Computed values

Q: What does DFT (r2SCAN) give for monoclinic Zn5Mn2 in C2/c?
A: The bulk modulus is 91 GPa.

Q: What does hybrid DFT (HSE06) give for tetragonal SnGeS4 in I-4?
A: The calculated min. direct gap is 3.23 eV.

Q: What does DFT (r2SCAN) give for Zr2V2C3 in R-3m?
A: The rigidity modulus is 88 GPa and the Young's modulus (Y) is 232 GPa.

Q: What does DFT (r2SCAN) give for chalcopyrite zinc silicon arsenide in I-42d?
A: The E_rel (α-NaFeO2 type) is 371 meV/atom.

Q: What does hybrid DFT (HSE06) give for orthorhombic CaLiN in Pnma?
A: The calculated bandgap is 2.4 eV.

Q: What does r2SCAN+rVV10 give for rhombohedral LaSiTe3 in R-3?
A: The net spin moment is 0.0 μB per atom.

Q: What does DFT (r2SCAN) give for sodalite-type tetracalcium trialuminate?
A: The mass density is 2.59 g/cm3, the energy relative to competing phases is 38 meV/atom and the E_coh per atom is 6.19 eV per atom.
As measured, Ca4Al6O13 (I-43m) has a density of 2.5 g/cm³ (sodalite type, single crystal, directly measured density).

Task: estimate the DFT (r2SCAN) result for the (100) surface of MgRhSb in F-43m.
Answer: E_vac − EF 4.0 eV

Q: What does the RPA on formation and cohesion (on r2SCAN's orbitals) give for hexagonal SnMg2N in P6_3/mmc?
A: The atomisation energy per atom within the random phase approximation (RPA) is 3.28 eV per atom.

Task: estimate the diffusion Monte Carlo on cohesion (with LDA's fixed nodes, against r2SCAN+rVV10) result for rhombohedral YI3 (yttrium(III) iodide) in R-3.
Answer: DMC correction to the cohesive energy 0.02 eV per atom

Q: What does HSE06 with independent particles give for SrZnAsF in P4/nmm (wavelength: 700)?
A: The ε∞ (HSE06-IPA) is 6.89.

Task: estimate the DFT (r2SCAN) result for tetragonal Mg2Cs3H7 in I4/mmm.
Answer: first-step weight loss due to H2 release 0.13 %

Q: What does DFT (r2SCAN) give for rhombohedral ThLaN2 in R-3m?
A: The E_f is -1.7 eV per atom.

Task: estimate the G0W0 with the Bethe-Salpeter equation (from r2SCAN) result for K2ZnTe2 in Ibam.
Answer: lowest direct exciton energy (G0W0+BSE) 3.12 eV and calculated Eb of the optical-gap exciton 0.62 eV

Q: What does DD-r2SCANH with spin-orbit coupling give for monoclinic GaBiS3 in P2_1/m?
A: The calculated bandgap is 2.1 eV.

Task: estimate the DFT (r2SCAN) result for cubic SnHfF6 in Fm-3m.
Answer: E_f -3.4 eV per atom